Computed values

Formula	Space group	Case	Method	Remark	Result
monoclinic AlInO<sub>3</sub>	Cm, no. 8	-	r2SCAN	-	mean electron mass 0.29 m_e
monoclinic Mn<sub>3</sub>NiTe<sub>4</sub>	C2/m, no. 12	-	MACE-MPA-0 (machine-learned potential)	-	bulk modulus 40 GPa
orthorhombic InYN<sub>2</sub>	Imm2, no. 44	-	SevenNet-0 (machine-learned potential)	-	shear modulus (Hill average) 78.84 GPa; Young's modulus (Hill average) 202.2 GPa; highest zone-centre vibration of the computed cell 485.8 cm⁻¹; energy relative to the P4/nmm order -13.32 meV/atom
orthorhombic Sn<sub>8</sub>CuAu	C222, no. 21	-1% biaxial strain parallel to (001)	PBE	-	volume 25.1 Å³/atom
trigonal Zn<sub>3</sub>CdS<sub>2</sub>Se<sub>2</sub>	P3m1, no. 156	-2.4% biaxial strain parallel to (0001)	HSE06@PBE	-	calculated smallest direct gap 1.472 eV
In6Ga6TeS2Se9	P31m	-	HSE06@PBE	-	calculated band gap 1.24 eV
hexagonal InP	P6<sub>3</sub>/mmc, no. 194	-	revTPSS	-	density of states within about 0.2 eV of the Fermi level 0.336 states/eV per atom; mean Fermi velocity 6.723 10⁵ m/s; energy relative to the wurtzite structure 199.4 meV/atom
rhombohedral ordered In<sub>0.5</sub>Ga<sub>0.5</sub>N	R3m, no. 160	-	MACE-MPA-0 (machine-learned potential)	-	lowest optical phonon at the zone centre (negative if imaginary) 92.11 cm⁻¹
trigonal ZrGeSi<sub>2</sub>O<sub>8</sub>	P3m1, no. 156	at the lattice parameters of TiGeSi<sub>2</sub>O<sub>8</sub>	r2SCAN	-	mean electron mass 0.69 m_e
orthorhombic TaBiBa<sub>2</sub>O<sub>6</sub>	Pmm2, no. 25	-	r2SCAN+rVV10	doubtful: it includes the strain energy of another functional's geometry	energy of formation -2.73 eV/atom
CoAg3	P-6m2	+1% biaxial strain in the (0001) plane	PBE	-	density of states within about 0.2 eV of the Fermi level 0.729 states/eV per atom; mean Fermi velocity 4.452 10⁵ m/s; spin polarisation near the Fermi level -58.19 %; largest spin moment on one atom 1.865 μB; mean in-plane stress, positive in tension 1.787 GPa
weberite-type TaY<sub>3</sub>O<sub>7</sub>	C222<sub>1</sub>, no. 20	+1.5% biaxial strain parallel to (001)	PBEsol	-	mean electron mass 1.14 m_e
rhombohedral Eu<sub>2</sub>OTe	R-3m, no. 166	+2.4% strain along the [11-20] axis, no transverse cell relaxation	PBE	-	net moment 3.50 μB/atom
rhombohedral Al<sub>4</sub>NPSb<sub>2</sub>	R3m, no. 160	pressurized to 2 GPa	PBE	-	calculated band gap 0.00 eV
monoclinic InScY<sub>2</sub>Ba<sub>4</sub>Se<sub>10</sub>	Cm, no. 8	-	PBEsol	-	mean electron mass 0.42 m_e
Bi4Sb2Se9	-	sheet	PBEsol	-	energy of formation -0.32 eV/atom
tetragonal Sb<sub>2</sub>CoNiO<sub>6</sub>	P4mm, no. 99	-	PBEsol	-	density 6.850 g/cm³; mean distance to the nearest neighbour 1.940 Å; lattice constant a 3.628 Å; lattice constant c 8.420 Å; mean distance from the Sb site to its first shell of neighbours 2.363 Å
InSe	Pnnm	-	WC	-	lowest optical phonon at the zone centre (negative if imaginary) 33.68 cm⁻¹
Ca2Si2AsP2Br3	Cm	-	PBE	-	energy of formation -0.70 eV/atom
trigonal AlIn<sub>2</sub>As<sub>2</sub>Sb	P3m1, no. 156	pressurized to 2 GPa	PBEsol	-	lowest optical phonon at the zone centre (negative if imaginary) 30.63 cm⁻¹
hexagonal MoVN<sub>2</sub>	P6<sub>3</sub>/mmc, no. 194	at the lattice parameters of CrMoN<sub>2</sub>	PBE	-	density of states within about 0.2 eV of the Fermi level 0.299 states/eV per atom
B2S2Te	I41md	-	PBE	-	calculated smallest direct gap 1.828 eV
orthorhombic AlIn<sub>3</sub>SbP<sub>3</sub>	Pmm2, no. 25	-	MS2	doubtful: it includes the strain energy of another functional's geometry	energy of formation -0.26 eV/atom
rhombohedral AlGaO<sub>3</sub>	R32, no. 155	-	MACE-MPA-0+D3(BJ) (machine-learned potential)	-	energy of formation -2.66 eV/atom
monoclinic InB<sub>7</sub>N<sub>8</sub>	Cm, no. 8	-	PBE+D3(BJ)	-	volume 11.3 Å³/atom
monoclinic NbHf<sub>3</sub>N<sub>4</sub>	C2/m, no. 12	-	PBE	-	volume 11.6 Å³/atom
rhombohedral CuCdGe<sub>2</sub>O<sub>6</sub>	R3, no. 146	-	LDA	-	density of states within about 0.2 eV of the Fermi level 0.359 states/eV per atom; spin polarisation near the Fermi level -97.01 %; largest spin moment on one atom 0.585 μB
Ce2LaO3	P-3m1	-	PBEsol	-	lattice constant a 3.512 Å; lattice constant c 8.641 Å; density 8.403 g/cm³; mean distance to the nearest neighbour 2.469 Å
CoBr<sub>2</sub>	-	isolated sheet	PBE	-	ionization energy 5.76 eV
tetragonal CoKF<sub>3</sub>	P4/mmm, no. 123	+1.6% strain along the [110] axis, no transverse cell relaxation	PBEsol	-	net moment 0.00 μB/atom
calcite-type ScBO3	R-3c	+1.2% shear strain between [0001] and [1-100]	PBEsol	doubtful: differences from other cells or methods may come from unequal k-meshes, smearings or other settings	lowest optical phonon at the zone centre (negative if imaginary) 172.4 cm⁻¹
CuF2	-	sheet, +1.2% biaxial strain in its plane	PBE	-	hole mass (harmonic mean over directions) 1.776 m_e; largest spin moment on one atom 0.708 μB; energy relative to the unstrained cell 0.306 meV/atom; mean in-plane stress, positive in tension 0.461 N/m